orthorhombic CaLuNi2Ge4 in Amm2; r2SCAN; mean absorption of a small sphere in water from 700 to 1350 nm: 8.7 μm² per μm³; mean absorption of a small sphere in water from 400 to 700 nm: 15.8 μm² per μm³
tetragonal BaNiSn3 in I4mm; r2SCAN; mean absorption of a small sphere in water from 700 to 1350 nm: 5.0 μm² per μm³; mean absorption of a small sphere in water from 400 to 700 nm: 15.6 μm² per μm³
tetragonal Pd5ZnSe in P4/mmm; r2SCAN; mean absorption of a small sphere in water from 700 to 1350 nm: 2.8 μm² per μm³; mean absorption of a small sphere in water from 400 to 700 nm: 15.9 μm² per μm³
WC-type RuB; r2SCAN; mean absorption of a small sphere in water from 700 to 1350 nm: 6.1 μm² per μm³; mean absorption of a small sphere in water from 400 to 700 nm: 12.7 μm² per μm³
tetragonal SrRu2Sb2 in I4/mmm; r2SCAN; mean absorption of a small sphere in water from 700 to 1350 nm: 6.6 μm² per μm³; mean absorption of a small sphere in water from 400 to 700 nm: 17.7 μm² per μm³
tetragonal Sn3Sb2Te3 in P4/mmm, wavelength: 633, thickness: 10; PBE; mean absorption of a small sphere in water from 700 to 1350 nm: 2.3 μm² per μm³; mean ε2 of the transitions between bands from 800 to 2500 nm: 98.7
cubic BaRh2 in Fd-3m, wavelength: 633, thickness: 10; PBEsol; mean absorption of a small sphere in water from 700 to 1350 nm: 5.2 μm² per μm³; mean ε2 of the transitions between bands from 800 to 2500 nm: 46.2
SrPdCd2 in Cmcm; r2SCAN; mean absorption of a small sphere in water from 700 to 1350 nm: 4.4 μm² per μm³; mean absorption of a small sphere in water from 400 to 700 nm: 28.3 μm² per μm³
SrNiZnSi in Cmcm; r2SCAN; mean absorption of a small sphere in water from 700 to 1350 nm: 6.8 μm² per μm³; mean absorption of a small sphere in water from 400 to 700 nm: 32.2 μm² per μm³
milotaite (PdSbSe); r2SCAN; mean absorption of a small sphere in water from 700 to 1350 nm: 6.1 μm² per μm³; mean absorption of a small sphere in water from 400 to 700 nm: 12.6 μm² per μm³
RuZnSn4 in I4/mcm; r2SCAN; mean absorption of a small sphere in water from 700 to 1350 nm: 2.2 μm² per μm³; mean absorption of a small sphere in water from 400 to 700 nm: 7.4 μm² per μm³
monoclinic CaIn7Sn in Cm; r2SCAN; mean absorption of a small sphere in water from 700 to 1350 nm: 1.6 μm² per μm³; mean absorption of a small sphere in water from 400 to 700 nm: 7.7 μm² per μm³
tetragonal NaAg6Te4 in I4/mmm; r2SCAN+rVV10; mean absorption of a small sphere in water from 700 to 1350 nm: 7.1 μm² per μm³; mean absorption of a small sphere in water from 400 to 700 nm: 9.0 μm² per μm³
hexagonal YNiSn in P-62m; r2SCAN; mean absorption of a small sphere in water from 700 to 1350 nm: 3.6 μm² per μm³; mean absorption of a small sphere in water from 400 to 700 nm: 13.3 μm² per μm³
orthorhombic Ir4ZnB3 in Pmmm, wavelength: 633, thickness: 10; PBEsol; mean absorption of a small sphere in water from 700 to 1350 nm: 7.9 μm² per μm³; mean ε2 of the transitions between bands from 800 to 2500 nm: 22.1
Lu2NiSn6 in Cmmm; r2SCAN+rVV10; mean absorption of a small sphere in water from 700 to 1350 nm: 4.0 μm² per μm³; mean absorption of a small sphere in water from 400 to 700 nm: 12.8 μm² per μm³
tetragonal LuCd2Sn in P4/mmm; r2SCAN+rVV10; mean absorption of a small sphere in water from 700 to 1350 nm: 3.4 μm² per μm³; mean absorption of a small sphere in water from 400 to 700 nm: 14.7 μm² per μm³
Ca2Pt2Al in C2/c, wavelength: 633, thickness: 10; PBEsol; mean absorption of a small sphere in water from 700 to 1350 nm: 5.4 μm² per μm³; mean ε2 of the transitions between bands from 800 to 2500 nm: 38.8
beta-MgAgSb in P4/nmm; r2SCAN; mean absorption of a small sphere in water from 700 to 1350 nm: 1.9 μm² per μm³; mean absorption of a small sphere in water from 400 to 700 nm: 6.1 μm² per μm³
cubic Nb3V4Pd in Im-3m; r2SCAN+rVV10; mean absorption of a small sphere in water from 700 to 1350 nm: 3.0 μm² per μm³; mean absorption of a small sphere in water from 400 to 700 nm: 11.4 μm² per μm³
rhombohedral Lu2Rh3Pt in R-3m, wavelength: 633, thickness: 10; PBEsol; mean absorption of a small sphere in water from 700 to 1350 nm: 3.6 μm² per μm³; mean ε2 of the transitions between bands from 800 to 2500 nm: 53.5
hexagonal Ca3Pt in P6322; r2SCAN; mean absorption of a small sphere in water from 700 to 1350 nm: 6.5 μm² per μm³; mean absorption of a small sphere in water from 400 to 700 nm: 57.3 μm² per μm³
SbP in Fm-3m; r2SCAN; mean absorption of a small sphere in water from 700 to 1350 nm: 1.0 μm² per μm³; mean absorption of a small sphere in water from 400 to 700 nm: 4.0 μm² per μm³
L12 ScIr3 in Pm-3m; r2SCAN; mean absorption of a small sphere in water from 700 to 1350 nm: 2.8 μm² per μm³; mean absorption of a small sphere in water from 400 to 700 nm: 14.3 μm² per μm³
orthorhombic MgCuIn in Pnma, wavelength: 633, thickness: 10; r2SCAN; mean absorption of a small sphere in water from 700 to 1350 nm: 2.8 μm² per μm³; mean ε2 of the transitions between bands from 800 to 2500 nm: 51.6
LiCuAl in Pnma, wavelength: 633, thickness: 10; r2SCAN; mean absorption of a small sphere in water from 700 to 1350 nm: 4.2 μm² per μm³; mean ε2 of the transitions between bands from 800 to 2500 nm: 32.3
LuMgPd2 in P4/mmm; r2SCAN; mean absorption of a small sphere in water from 700 to 1350 nm: 2.8 μm² per μm³; mean absorption of a small sphere in water from 400 to 700 nm: 33.6 μm² per μm³
tetragonal V2IrB2 in P4/mbm; r2SCAN; mean absorption of a small sphere in water from 700 to 1350 nm: 4.2 μm² per μm³; mean absorption of a small sphere in water from 400 to 700 nm: 10.2 μm² per μm³
trigonal Y2Se in P-3m1; r2SCAN; mean absorption of a small sphere in water from 700 to 1350 nm: 8.7 μm² per μm³; mean absorption of a small sphere in water from 400 to 700 nm: 20.2 μm² per μm³
cubic Sc3ZnC in Pm-3m, wavelength: 633, thickness: 10; r2SCAN; mean absorption of a small sphere in water from 700 to 1350 nm: 5.7 μm² per μm³; mean ε2 of the transitions between bands from 800 to 2500 nm: 13.4
cubic LuRh2In in Fm-3m; r2SCAN+rVV10; mean absorption of a small sphere in water from 700 to 1350 nm: 4.6 μm² per μm³; mean absorption of a small sphere in water from 400 to 700 nm: 18.7 μm² per μm³
tetragonal Ba2PdAl7 in P4mm; r2SCAN; mean absorption of a small sphere in water from 700 to 1350 nm: 5.5 μm² per μm³; mean absorption of a small sphere in water from 400 to 700 nm: 14.3 μm² per μm³